When BeB<sub>2</sub>O<sub>4</sub> in #7 (temperature: 1200, phases: crystal) is calculated with r²SCAN, the mean atomic volume of the crystalline phase from first-principles MD at 1200 K is 7.27 Å^3/atom.
When the Sc-Mg-Al compound Sc<sub>2</sub>MgAl<sub>5</sub> in #123 (spin-orbit: if heavy) is calculated with phonons alone in r²SCAN, at 300 K, the phonon-limited electrical resistivity at 300 K (r2SCAN, including any spin-orbit correction) is 8.19 μΩ cm and the electron λ<sub>mfp</sub> (300 K, r2SCAN, any SOC correction applied) is 17.8 nm.
When Mg8GeSb in P4mm is calculated with vdW-DF-cx, the net spin moment is 0.00 Bohr magnetons per atom.
When WBO3 in R-3c (temperature: 300) is calculated with r²SCAN+U, the Γ<sub>4ph</sub>/Γ<sub>total</sub> of heat-carrying phonons at 300 K (r2SCAN+U, BTE) is 3.0 % and the phonon mean free path at 50% cumulative lattice thermal conductivity at 300 K (BTE, r2SCAN+U) is 93.9 nm.
When potassium tungsten oxide (KWO<sub>3</sub>) in #221 is calculated with r²SCAN, the polarization contrast in reflectance at 633 nm is 0 points.
We ran r²SCAN on sodium copper silicide (NaCuSi) in #62 and found that its volume is 16.1 Å^3/atom.
When ordered Ba0.5Ca0.5LaOF3 in R3m is calculated with r²SCAN, the volume is 16.2 Å^3/atom.
We ran phonons alone in r²SCAN, at 300 K on Tc3N in P-6m2 and found that its electron MFP at 300 K from r²SCAN is 5.7 nm.
When the Cs-Hg-In compound Cs<sub>8</sub>HgIn<sub>10</sub> in #126 is calculated with r²SCAN, the mass per unit volume is 4.39 g/cm3, the ΔE vs. competing phases is 48 meV per atom and the cohesive energy is 1.82 eV per atom.
We ran r²SCAN+U on rhodium tungsten oxide (Rh<sub>2</sub>WO<sub>6</sub>) in #60 and found that its shear modulus of elasticity is 102 GPa and its elastic modulus (E) is 268 GPa.
We ran r²SCAN+D4 on GaCuCOCl<sub>4</sub> in #2 and found that its mass per unit volume is 2.71 g/cm3 and its ΔE vs. competing phases is 72 meV per atom.
When calcium zirconium oxide (CaZrO<sub>2</sub>) in #194 is calculated with r²SCAN, the volume is 12.6 Å^3/atom.
We ran PET-OMAD, anharmonic (SCPH), on a structure that the potential relaxed and DFT didn't on potassium iridium selenide (KIrSe<sub>2</sub>) in #166 (temperature: 300) and found that its lowest static mode wavenumber in the superlattice at 300 K from SCPH using a machine-learned force field is 30 cm-1, its static frequency of the softest cell-doubling mode at 300 K (SCPH, machine-learned potential) is 30 cm-1, its static SCPH frequency of the lowest zone-center optical mode (when polar) at 300 K using an MLIP is 95 cm-1, its lattice anharmonicity σ for thermal plus zero-point displacements at 300 K by SCPH with a machine-learning force field is 0.20, its SCPH phonon free energy at 300 K using a machine learning interatomic potential is -27.9 meV per atom and its minimum T with no imaginary phonon modes (SCPH + MLIP) is 0.0 K.
We ran r²SCAN, from the Fermi surface on tin antimonide (Sn<sub>5</sub>Sb<sub>6</sub>) in #166 and found that its mean free-carrier plasma frequency ω<sub>pl</sub> is 5.44 eV.
We ran r²SCAN on Cs2Te2S in Pnma and found that its pressure derivative of the average refractive index (dn/dP) is 214.09 10⁻³ per GPa, its maximum M<sub>2</sub> (longitudinal acoustic mode) is 5756.19 10⁻¹⁵ s³/kg and its maximum Brillouin figure of merit n⁷p²/(ρv) is 4134.8 10⁻⁹ m² s/kg.
We ran r²SCAN+rVV10 on gadolinium iron iridium boride (Gd<sub>2</sub>FeIrB<sub>4</sub>) in #11 (remark: the magnetic order is undecided) and found that its highest magnetic moment on any atom is 7.05 Bohr magnetons, its spontaneous magnetization is 1.50 T, its absolute value of the spin polarization at E<sub>F</sub> is 52 % and its energy gain of the FM state over the most stable alternative spin configuration is -57 meV per magnetic atom.